Q: What does PBEsol+DMFT give for Cu3NCl2I (space group Pm)?
A: The largest lasting moment of a d shell in the paramagnet is 0.021 μB, the largest instantaneous moment of a d shell is 0.530 μB and the mass enhancement of the quasiparticles is 1.009.

Task: estimate the vdW-DF result for stannite Ag2CoSnS4 (biaxially strained by -1.6% in the (100) plane).
Answer: largest spin moment on one atom 2.240 μB

Q: What does r2SCAN give for CrCo2Zn (space group Fm-3m)?
A: The lowest optical phonon at the zone centre (negative if imaginary) is 186.9 cm⁻¹.

Task: estimate the PBEsol result for Ti4N3O (space group Cmmm) (on the lattice of Zr4N3O).
Answer: density of states within about 0.2 eV of the Fermi level 0.488 states/eV per atom

Task: estimate the HSE06 result for half-Heusler ScAuSn (space group F-43m).
Answer: calculated band gap 0.3 eV

Q: What does vdW-DF3-opt2 give for Y2AsN (space group P4/mmm)?
A: The volume is 20 Å³ per atom.

Task: estimate the r2SCAN result for BaMgHfSe4 (space group P4/nbm).
Answer: energy of formation -1.7 eV per atom

Q: What does vdW-DF2 give for RbLi5O6 (space group Imm2)?
A: The energy of formation is -1.6 eV per atom.

Task: estimate the HSE06 result for GeSn2Si (space group Cm).
Answer: energy of formation 0.2 eV per atom

Q: What does BEEF-vdW give for LuCuGa (space group P63/mmc)?
A: The energy of formation is -0.5 eV per atom.

Task: estimate the SCAN result for BaMgYWO6 (space group Cm) (remark: doubtful: it includes the strain energy of another functional's geometry).
Answer: energy of formation -2.9 eV per atom

Task: estimate the SCAN0 result for CsNaLiTaS4 (space group I-4) (at 3 gigapascals).
Answer: volume 25 Å³ per atom

Q: What does PET-OMat-S (machine-learned potential) give for CsVBr6 (space group C2/m) (using the CsVCl6 cell parameters)?
A: The lowest optical phonon at the zone centre (negative if imaginary) is 22.42 cm⁻¹.

Q: What does r2SCAN give for RbPtO6I (space group P312) (biaxially strained by +0.8% in the (11-20) plane) (remark: without LO-TO splitting)?
A: The top optical phonon is 663 cm⁻¹.

Task: estimate the r2SCAN result for Na5Li3S4 (space group Pm).
Answer: highest zone-centre vibration of the computed cell 439.6 cm⁻¹

Q: What does LDA give for Ti2ZnSn (space group P4/mmm)?
A: The energy of formation is -0.3 eV per atom.